Computed values

| crystal | symmetry | functional | K_0 [GPa] |
|---|---|---|---|
| Ir4In4AlB | C2/m | DFT (PBEsol) | 165 |
| tetragonal MgLi2SnTe4 (magnesium lithium tin telluride) | I-4, tetragonal | DFT (PBEsol) | 25 |